First-principles data

Task: estimate the DD-PBE0 on HSE06 geometries result for the complex formed by F on the O site and a H interstitial defect in rock-salt magnesium oxide (charge +1, spin 1/2, about C3v symmetry, nucleus: Mg with 6 O at 2.08 to 2.12 Å, 3.59 Å from the atom with the most spin, mean of 6 alike) (remark: this charge is never the stable one).
Answer: quadrupole coupling eQVzz/h of ²⁵Mg 0.67 MHz and net spin on the atom (in its Voronoi cell) 0.002 electrons